DFT results

According to DFT-r2SCAN, a silicon vacancy near the interface of ZrO₂/SiO₂ on the (001) surface of Si (7.2 Å into the Si from interface 1, the upper (001) face of Si against SiO2, at a site bonded to 4 Si) (remark: one site in one model; shallow levels aren't counted; a nearby site is lower; a lower state of another sort isn't counted; the defect moves or rebonds away from this site) has a thermodynamically stable charge state with the Fermi level at the Si valence band maximum of 1 e and a most stable charge state for a Fermi level at the Si conduction-band edge of -2 e.
At the TASK level, interstitial H near the interface of SiO2 on Si(001) (2.7 Å into the amorphous SiO2 from interface 1, bonded to 1 O at charge +1, bonded to 1 Si at charge -1) (remark: one site in one model; shallow levels aren't counted; its depth differs with its charge) shows a thermodynamically stable charge state with the Fermi level at the Si valence band maximum of 1 e and a most stable charge state for a Fermi level at the Si conduction-band edge of -1 e.